Formula & Functional & Remark & Reaction energy (each species adsorbed separately) [eV] \\
\hline
surface reaction AlH(N(CH$_{3}$)$_{3}$)(ads) → Al(N(CH$_{3}$)$_{3}$)(ads) + H(ads) on Ru(0001) & optB88-vdW//rev-vdW-DF2 & this method puts whole depositions too far uphill & -0.02 \\
decomposition of surface-bound HCO to surface-bound CH and oxygen adatom on Mo(111) & r2SCAN+rVV10//rev-vdW-DF2 & not checked against measurements & -1.58 \\